Q: What does RPBE//r2SCAN+rVV10 give for the reaction H2O(g) → OH* + H* (dissociative adsorption) at the two atoms of one dimer (bare Ge and bare Ge) on otherwise H-covered Si(001)-2×1 (2.36 nm² cell) (remark: r2SCAN+rVV10 missed its lab check on barriers)?
A: The activation energy from the adsorbed state is 0.80 eV, the energy of the transition state above the separated reactants is 0.56 eV and the reverse reaction barrier is 1.47 eV.

Q: What does transition-state theory on rev-vdW-DF2//r2SCAN+rVV10 give for HfCl4 adsorbed on a full inhibitor layer of 3-hexyne (bound by hexyne + H* → C6H11*; 2.7 per nm²) on amorphous MoO3, OH coverage 4.1 nm⁻² (native MoOx model) (1.46 nm² surface unit cell) (remark: not checked against measurements; one patch of a glass that a learned potential made; with estimated vibrations)?
A: The Arrhenius desorption activation energy of the intact molecule at 250 °C is 0.79 eV, the log10(k_des/s⁻¹) for molecular desorption at 150 °C is 8.4, the log10(k_des/s⁻¹) for molecular desorption at 250 °C is 10.2 and the log10(k_des/s⁻¹) for molecular desorption at 350 °C is 11.4.

Task: estimate the PBE0-D3(BJ)//ωB97X-D3(BJ) result for the gas-phase silylation Ru(C2H5)Cp(CO)2 + SiH4 → Ru(C2H5)(SiH3)(CO)2 + CpH (remark: not checked against measurements).
Answer: enthalpic barrier at 298 K from infinitely separated reactants along the singlet reaction path 163.5 kJ mol⁻¹

Q: What does r2SCAN+rVV10 give for a surface Si atom (bonded to 3 Co and 2 Si, and to C of the adsorbate; 0.1 Å below the adsorbate-free surface's top heavy atom) beside intact adsorbed CF3COOH on bare CoSi2(111) slab whose topmost trilayer is Si–Co–Si (at a coverage of 0.91/nm²) (remark: at best metastable, as a reacted form is lower)?
A: The shortest Si-Co bond distance is 2.32 Å, the maximum bond distance r_max(Si–Co) is 2.41 Å, the d_min(Si–Si) is 2.50 Å, the maximum bond distance r_max(Si–Si) is 2.51 Å and the Si(surface)-C(adsorbate) bond distance is 2.03 Å.